1. MnRhP4 (space group P2/m), (110) surface, 7.3 Å film: LDA (remark: doubtful) work function φ 5.24 eV
2. monoclinic Hf2TiSnO8 (space group P2, #3): PBE (remark: doubtful) effective mass of electrons 1.30 m0
3. chalcopyrite AgInSe2 (110) surface (space group I-42d, #122), 4.3 Å film: HSEsol EA 3.80 eV
4. cubic ordered ZnTe0.75Se0.25 (space group P-43m, #215): MACE-MPA-0 (machine-learned potential) isotropic aggregate V_P 3.777 km s⁻¹, polycrystalline shear wave velocity 1.997 km s⁻¹, Debye characteristic temperature from elastic data 218.2 K
5. monoclinic Li4GeSiS6 (space group Cm, #8), neutral vacancy on the S sublattice (site 3 of 4), 36-atom cell, from the pure elements: PET-OMat-S (machine-learned potential) ΔE_f 2.54 eV
6. orthorhombic Ti3MoN2 (100) surface (space group Imm2, #44), 6.3 Å film: PBE mean nearest-neighbour (NN) spacing 2.010 Å, film thickness measured between the outermost atomic centers 4.469 Å, smallest interatomic separation 1.960 Å
7. LaYAl2O6 (space group R32), Pb substituting for Al, 1 in 8: HSE06@PBE calculated energy separation between the highest filled and lowest empty states 1.101 eV, total spin magnetic moment of the cell 1 μ_B, maximum site-projected spin moment 0.242 μ_B
8. rhombohedral ScIn2GaO6 (space group R3, #146), neutral vacancy on the In sublattice (site 1 of 2), 40-atom cell: PBEsol average outward displacement of the defect's nearest neighbors 0.186 Å, maximum host-atom displacement 0.376 Å
9. monoclinic Sb2SSeTe (010) surface (space group P21/m, #11), 4.1 Å film: HSEsol EA 3.50 eV
10. La4O2Se3S (space group Pmc21): PBEsol mean atomic volume 24.2 Å³ per atom
11. tetragonal Ti5NbRu6 (space group I4/mmm, #139): r2SCAN DOS within ~0.4 eV of E_F 0.424 states/eV per atom
12. triclinic Mg4SiGe3N8 (space group P1, #1): PBE+D3 hole effective mass (harmonic mean over directions) 1.688 m0
13. cubic PrHg2Cd (space group Fm-3m, #225), Al-on-Hg substitution, 12.5% Al: LDA (VWN) (remark: not the ground state) DOS within ~0.4 eV of E_F 2.219 states/eV per atom, spin polarization near the Fermi level 81.35 %, total spin magnetic moment of the cell 9.156 μ_B, maximum site-projected spin moment 2.139 μ_B
14. orthorhombic InAlO3 (space group Imma, #74), N-on-O substitution (3-fold site), 8.33% N: HSE06@PBE calculated maximum gap around the Fermi energy 2.497 eV, calculated energy separation between the highest filled and lowest empty states 2.497 eV, total spin magnetic moment of the cell 1 μ_B, maximum site-projected spin moment 0.281 μ_B
15. ZnSn2O5 (space group Cmcm), (001) surface, 5.2 Å film: PBE+D3 work function φ 6.02 eV
16. monoclinic SnPbGe2Se4 (space group Pm, #6), Sb-on-Ge substitution (site 2 of 2), under +2.25% of biaxial strain in the (001) plane (on the ordered crystal's own axes), 1 in 8: rVV10 calculated maximum gap around the Fermi energy 0.541 eV, calculated energy separation between the highest filled and lowest empty states 0.000 eV
17. tetragonal Ti2VN3 (001) surface (space group I4/mmm, #139), 18.8 Å film: PBEsol work function φ 3.18 eV
18. monoclinic YNbO4 (space group P21, #4), neutral vacancy on the O sublattice (next to 2 Nb, 3 O and 2 Y), 24-atom cell, from the pure elements: MACE-MPA-0+D3(BJ) (machine-learned potential) ΔE_f 5.24 eV
19. cubic ordered In0.25Ga0.75As (space group P-43m, #215): PBE cell length a 5.874 Å
20. rhombohedral GaBP2 (11-20) surface (space group R3m, #160), 7.0 Å film: optB88-vdW ionisation energy 5.43 eV
21. trigonal AuCuSb2 (10-10) surface (space group P-3m1, #164), 14.9 Å film: PBE+D3(BJ) DOS within ~0.2 eV of E_F 0.346 states/eV per atom
22. trigonal MgCd4ZnS6 (space group P3m1, #156), neutral vacancy on the S sublattice (site 2 of 6), 36-atom cell, from the pure elements: r2SCAN ΔE_f 2.85 eV
23. zinc-blende InBi (110) surface, 7.1 Å film: PBE (remark: doubtful: it includes the strain energy of another functional's geometry) surface energy γ 0.25 J/m^2
24. rhombohedral ScGaF6 (space group R-3, #148): LDA incompressibility 27 GPa